DFT results

With LAK on r2SCAN geometries, we obtain for an O atom (bonded to 3 Ga; 2.90 Å from the defect) at an O vacancy with one H 2.2 Å away (charge -1; as H on metal; the missing O was bonded to 3 Ga; the metals nearest to the vacant site are Ga at 1.5 Å, Ga at 1.6 Å, Ga at 2.2 Å, In at 3.2 Å and Ga at 3.4 Å) in In-Ga-O in the amorphous phase (In:Ga at. ratio 1:5) (remark: such values missed their lab check; a learned potential made the glass; metals trap two of the electrons, and in HSE06 such forms are almost never as stable as charge +1) an electric quadrupole coupling constant C_Q of the O-17 nucleus of 5.65 MHz.

With HSE06 on r2SCAN geometries, we obtain for an O atom (bonded to 2 In and 2 Zn; 2.69 Å from the defect) at an O vacancy with one H 2.4 Å away (charge -1; as H on metal; the missing O was bonded to 1 Ga and 2 Zn; the metals nearest to the vacant site are Zn at 1.5 Å, Ga at 1.6 Å, Zn at 1.6 Å, Zn at 3.5 Å and Ga at 3.6 Å) in InGaZnO₄ (amorphous, low density, 5.24 g/cm³) (remark: such values missed their lab check; a learned potential made the glass; metals trap two of the electrons, and in HSE06 such forms are almost never as stable as charge +1) an electric quadrupole coupling constant C_Q of the O-17 nucleus of -1.60 MHz.

With LAK on r2SCAN geometries, we obtain for an O atom (bonded to 3 Ga; 2.75 Å from the defect) (the lower in coupling of 2 such) at interstitial H (charge -1; as H on metal; nearest metals Ga at 1.7 Å, Zn at 1.8 Å, Ga at 2.8 Å, Ga at 3.0 Å and Ga at 3.1 Å) in amorphous In-Ga-Zn oxide (In:Ga:Zn = 1:4:1) (remark: such values missed their lab check; a learned potential made the glass; usually not the lowest form at this charge) an electric quadrupole coupling constant C_Q of the O-17 nucleus of -5.66 MHz.

Calculations on an O atom (bonded to 2 In and 1 Ga; 2.99 Å from the defect) at an O vacancy (charge +2; the missing O was bonded to 3 In and 1 Ga; nearest metals Ga at 2.3 Å, In at 2.3 Å, In at 2.4 Å, In at 2.7 Å and Ga at 2.9 Å) in In-Ga-O in the amorphous phase (In:Ga at. ratio 1:2) with LAK on r2SCAN geometries (remark: such values missed their lab check; a learned potential made the glass) yield an electric quadrupole coupling constant C_Q of the O-17 nucleus of 4.79 MHz.

Calculations on an O atom (bonded to 2 Ga and 1 Zn; 2.82 Å from the defect) at interstitial H (charge -1; as H on metal; nearest metals Ga at 1.6 Å, Zn at 1.8 Å, Ga at 2.9 Å, Ga at 3.2 Å and Zn at 3.2 Å) in Ga-Zn-O in the amorphous phase (Ga:Zn at. ratio 2:1) with LAK on r2SCAN geometries (remark: such values missed their lab check; a learned potential made the glass; usually not the lowest form at this charge) yield an electric quadrupole coupling constant C_Q of the O-17 nucleus of 4.65 MHz.

Calculations on an O atom (bonded to 3 In and 1 Zn; 2.74 Å from the defect) at an O vacancy (charge 0; the missing O was bonded to 2 In, 1 Ga and 1 Zn; nearest metals Zn at 1.6 Å, Ga at 1.7 Å, In at 2.4 Å, In at 2.6 Å and In at 3.5 Å) in amorphous InGaZnO_x (In/Ga/Zn molar ratio 2/3/1) with HSE06 on r2SCAN geometries (remark: such values missed their lab check; a learned potential made the glass) yield an electric quadrupole coupling constant C_Q of the O-17 nucleus of -4.87 MHz.

With LAK on r2SCAN geometries, we obtain for an O atom (bonded to 4 Zn; 2.77 Å from the defect) at an O vacancy holding one H (charge +1; as H on metal; the missing O was bonded to 1 Ga and 3 Zn; nearest metals Ga at 1.7 Å, Zn at 2.2 Å, Zn at 2.3 Å, Zn at 2.6 Å and Zn at 3.4 Å) in Ga-Zn-O in the amorphous phase (Ga:Zn at. ratio 1:2) (remark: such values missed their lab check; a learned potential made the glass) an electric quadrupole coupling constant C_Q of the O-17 nucleus of -1.64 MHz.

Calculations on an O atom (bonded to 4 Ga; 3.78 Å from the defect) at an O vacancy holding one H (charge -1; as H on metal; the missing O was bonded to 3 Ga; nearest metals Ga at 1.9 Å, Ga at 2.0 Å, Ga at 2.2 Å, Ga at 3.0 Å and Ga at 3.2 Å) in amorphous Ga2O3 with LAK on r2SCAN geometries (remark: such values missed their lab check; a learned potential made the glass; metals trap two of the electrons) yield an electric quadrupole coupling constant C_Q of the O-17 nucleus of -2.71 MHz.

With r²SCAN, we obtain for an O atom (bonded to 2 In and 2 Zn; 2.54 Å from the defect) at two interstitial H from a split H2 (charge 0; as one H on metal and a hydroxyl; the metals nearest to either H are Zn at 1.7 Å, Zn at 1.8 Å, Zn at 2.2 Å, In at 2.6 Å and In at 2.8 Å) in amorphous InGaZnO_x (In/Ga/Zn molar ratio 2/1/3) (remark: such values missed their lab check; a learned potential made the glass) an electric quadrupole coupling constant C_Q of the O-17 nucleus of 1.91 MHz and an EFG asymmetry parameter η of 0.64.

Calculations on an O atom (bonded to 2 Ga and 1 Zn; 2.79 Å from the defect) at an O vacancy (charge 0; the missing O was bonded to 1 Ga and 2 Zn; nearest metals Ga at 1.4 Å, Zn at 1.5 Å, Zn at 1.8 Å, Ga at 3.3 Å and Ga at 3.4 Å) in amorphous Ga-Zn oxide (Ga:Zn = 1:1) with LAK on r2SCAN geometries (remark: such values missed their lab check; a learned potential made the glass) yield an electric quadrupole coupling constant C_Q of the O-17 nucleus of 2.88 MHz.